DFT results

At the PET-OMAD-S (machine-learned potential) level, Pb2ZnWO6 (Fm-3m) shows a shear modulus (Hill average) of 46.70 GPa, a Young's modulus (Hill average) of 126.8 GPa, an elastic constant C11 of 202.9 GPa, an elastic constant C12 of 120.9 GPa, an elastic constant C44 of 50.94 GPa and a Poisson's ratio (Hill average) of 0.357.

According to r2SCAN meta-GGA, Rb2CaCl2Br2 (I4/mmm) has a shear modulus (Hill average) of 9.33 GPa, a Young's modulus (Hill average) of 24.12 GPa, an elastic constant C11 of 46.81 GPa, an elastic constant C12 of 7.18 GPa and an elastic constant C13 of 8.21 GPa.

According to MACE-MPA-0 (machine-learned potential), LaRu3Ni2 (P6/mmm) has a shear modulus (Hill average) of 44.83 GPa, a Young's modulus (Hill average) of 121.5 GPa, an elastic constant C11 of 174.2 GPa, an elastic constant C12 of 117.2 GPa, an elastic constant C13 of 107.0 GPa and an elastic constant C33 of 261.5 GPa.

According to DFT (PBEsol), In4GeP2Te (I-42m) has a shear modulus (Hill average) of 24.20 GPa, a Young's modulus (Hill average) of 62.93 GPa, an elastic constant C11 of 73.77 GPa, an elastic constant C12 of 42.66 GPa, an elastic constant C13 of 41.18 GPa and an elastic constant C33 of 75.55 GPa.

According to r2SCAN+rVV10, ordered Zr0.5Hf0.5SeTe (P2/m) has a shear modulus (Hill average) of 20.44 GPa, a Young's modulus (Hill average) of 49.71 GPa and a Poisson's ratio (Hill average) of 0.216.

At the PET-OMat-S (machine-learned potential) level, CuAgSn6 (R-3) shows a shear modulus (Hill average) of 4.08 GPa, a Young's modulus (Hill average) of 11.86 GPa, an elastic constant C11 of 56.24 GPa, an elastic constant C12 of 51.38 GPa, an elastic constant C13 of 35.34 GPa and an elastic constant C33 of 42.34 GPa.

At the MACE-MPA-0 (machine-learned potential) level, Pb3GeSe4 (I4/mmm) shows a shear modulus (Hill average) of 22.93 GPa, a Young's modulus (Hill average) of 59.21 GPa, an elastic constant C11 of 109.2 GPa, an elastic constant C12 of 16.38 GPa, an elastic constant C13 of 16.34 GPa and an elastic constant C33 of 108.8 GPa.

According to PET-OMat-S (machine-learned potential), MnPt9Au2 (P4/mmm) has a shear modulus (Hill average) of 43.41 GPa, a Young's modulus (Hill average) of 121.2 GPa, an elastic constant C11 of 227.8 GPa, an elastic constant C12 of 185.9 GPa, an elastic constant C13 of 171.4 GPa and an elastic constant C33 of 230.3 GPa.

At the PET-OMat-S (machine-learned potential) level, LuV4Cu3O12 (Im-3) shows a shear modulus (Hill average) of 88.27 GPa, a Young's modulus (Hill average) of 232.0 GPa, an elastic constant C11 of 346.5 GPa, an elastic constant C12 of 138.7 GPa, an elastic constant C44 of 79.15 GPa and a Poisson's ratio (Hill average) of 0.314.

At the SevenNet-0 (machine-learned potential) level, Ni5Ag2Sn (I4/mmm) shows a shear modulus (Hill average) of 38.43 GPa, a Young's modulus (Hill average) of 105.2 GPa, an elastic constant C11 of 176.8 GPa, an elastic constant C12 of 104.2 GPa, an elastic constant C13 of 125.2 GPa and an elastic constant C33 of 146.1 GPa.

According to MEAM (force field), AgCu (R-3m) has a shear modulus (Hill average) of 44.80 GPa, a Young's modulus (Hill average) of 120.8 GPa, an elastic constant C11 of 179.4 GPa, an elastic constant C12 of 87.20 GPa, an elastic constant C13 of 111.2 GPa and an elastic constant C33 of 237.3 GPa.

At the MACE-MPA-0 (machine-learned potential) level, Co9InSn2 (P-3m1) shows a shear modulus (Hill average) of 40.72 GPa, a Young's modulus (Hill average) of 113.4 GPa, an elastic constant C11 of 268.8 GPa, an elastic constant C12 of 141.0 GPa, an elastic constant C13 of 116.0 GPa and an elastic constant C33 of 290.8 GPa.

At the DFT (PBEsol) level, La3CuSnS7 (P6_3) shows a shear modulus (Hill average) of 31.79 GPa, a Young's modulus (Hill average) of 81.56 GPa, an elastic constant C11 of 111.0 GPa, an elastic constant C12 of 36.37 GPa and an elastic constant C13 of 46.87 GPa.

According to DFT (PBEsol), Sn2ZnN (P6_3/mmc) has a shear modulus (Hill average) of 22.18 GPa, a Young's modulus (Hill average) of 59.89 GPa, an elastic constant C11 of 98.90 GPa, an elastic constant C12 of 63.69 GPa, an elastic constant C13 of 50.25 GPa and an elastic constant C33 of 81.59 GPa.

According to EAM (force field), Co3Ni (Pmmn) has a shear modulus (Hill average) of 68.70 GPa, a Young's modulus (Hill average) of 183.0 GPa, a Poisson's ratio (Hill average) of 0.332, a longitudinal speed of sound in a polycrystal of 5.567 km/s, a transverse speed of sound in a polycrystal of 2.792 km/s and an elastic Debye temperature of 418.0 K.

At the SevenNet-l3i5 (machine-learned potential) level, Y2Mn3CoSi4 (P-4m2) shows a shear modulus (Hill average) of 63.12 GPa, a Young's modulus (Hill average) of 163.1 GPa, an elastic constant C11 of 205.2 GPa, an elastic constant C12 of 99.16 GPa, an elastic constant C13 of 95.12 GPa and an elastic constant C33 of 189.0 GPa.

At the PET-MAD-S 1.6+D3(BJ) (machine-learned potential) level, Hf3Pt2S7Se3 (P3m1) shows a shear modulus (Hill average) of 28.21 GPa, a Young's modulus (Hill average) of 68.87 GPa, an elastic constant C11 of 143.0 GPa, an elastic constant C12 of 32.02 GPa, an elastic constant C13 of 13.37 GPa and an elastic constant C33 of 39.97 GPa.

At the PET-MAD-S 1.6 (machine-learned potential) level, Na9NTe3 (Pm-3m) shows a shear modulus (Hill average) of 15.67 GPa, a Young's modulus (Hill average) of 38.36 GPa, an elastic constant C11 of 40.84 GPa, an elastic constant C12 of 14.33 GPa, an elastic constant C44 of 17.52 GPa and a Poisson's ratio (Hill average) of 0.224.

According to MACE-MPA-0 (machine-learned potential), Ag2NiAl3 (P3m1) has a shear modulus (Hill average) of 29.41 GPa, a Young's modulus (Hill average) of 79.54 GPa, an elastic constant C11 of 127.3 GPa, an elastic constant C12 of 71.30 GPa, an elastic constant C13 of 63.85 GPa and an elastic constant C33 of 156.5 GPa.

According to MACE-MPA-0 (machine-learned potential), Zn3CdHg2S6 (P1) has a shear modulus (Hill average) of 21.69 GPa, a Young's modulus (Hill average) of 57.96 GPa, a Poisson's ratio (Hill average) of 0.336, a longitudinal speed of sound in a polycrystal of 4.038 km/s, a transverse speed of sound in a polycrystal of 2.007 km/s and an elastic Debye temperature of 235.2 K.

According to MACE-MPA-0 (machine-learned potential), MgMnCoPt (F-43m) has a shear modulus (Hill average) of 51.10 GPa, a Young's modulus (Hill average) of 137.3 GPa, an elastic constant C11 of 165.5 GPa, an elastic constant C12 of 136.4 GPa, an elastic constant C44 of 110.0 GPa and a Poisson's ratio (Hill average) of 0.343.

According to MACE-MPA-0 (machine-learned potential), YGeNO2 (I2_12_12_1) has a shear modulus (Hill average) of 64.39 GPa, a Young's modulus (Hill average) of 172.0 GPa, a Poisson's ratio (Hill average) of 0.336, a longitudinal speed of sound in a polycrystal of 6.551 km/s, a transverse speed of sound in a polycrystal of 3.257 km/s and an elastic Debye temperature of 484.1 K.

According to MACE-MPA-0 (machine-learned potential), Sr2CoH5 (I4mm) (using the Sr2IrH5 cell parameters) has a shear modulus (Hill average) of 25.41 GPa, a Young's modulus (Hill average) of 60.58 GPa, an elastic constant C11 of 65.68 GPa, an elastic constant C12 of 24.64 GPa, an elastic constant C13 of 10.09 GPa and an elastic constant C33 of 74.27 GPa.

According to PET-MAD-S 1.6 (machine-learned potential), RaPdCl6 (R-3m) has a shear modulus (Hill average) of 9.91 GPa, a Young's modulus (Hill average) of 25.89 GPa, an elastic constant C11 of 25.58 GPa, an elastic constant C12 of 13.86 GPa, an elastic constant C13 of 18.96 GPa and an elastic constant C33 of 69.35 GPa.